DFT-r2SCAN run on ordered SrIn0.8Al0.2 (P4/mmm) (remark: metallic, and in good metals electrons carry most of the heat) finished: ratio of bulk to shear moduli (K/G) = 1.59, speed of sound (longitudinal) = 3.50 km s⁻¹, shear-wave speed cs = 2.05 km s⁻¹, Debye-averaged speed of sound = 2.27 km s⁻¹, Debye temp. = 211 K, amorphous limit of the lattice thermal conductivity = 0.41 W/(m·K)
DFT-r2SCAN run on SrYAl3O7 (Cmm2) finished: ratio of bulk to shear moduli (K/G) = 2.03, speed of sound (longitudinal) = 7.06 km s⁻¹, shear-wave speed cs = 3.85 km s⁻¹, Debye-averaged speed of sound = 4.29 km s⁻¹, Debye temp. = 545 K, amorphous limit of the lattice thermal conductivity = 1.5 W/(m·K)
r²SCAN+U run on FeTi3(PO4)6 (R3) finished: ratio of bulk to shear moduli (K/G) = 1.13, speed of sound (longitudinal) = 6.07 km s⁻¹, shear-wave speed cs = 3.87 km s⁻¹, Debye-averaged speed of sound = 4.25 km s⁻¹, Debye temp. = 530 K, amorphous limit of the lattice thermal conductivity = 1.3 W/(m·K)
r²SCAN+rVV10 run on Sn2AuSeS3 (R-3m) finished: ratio of bulk to shear moduli (K/G) = 3.09, speed of sound (longitudinal) = 3.45 km s⁻¹, shear-wave speed cs = 1.64 km s⁻¹, Debye-averaged speed of sound = 1.85 km s⁻¹, Debye temp. = 188 K, amorphous limit of the lattice thermal conductivity = 0.44 W/(m·K)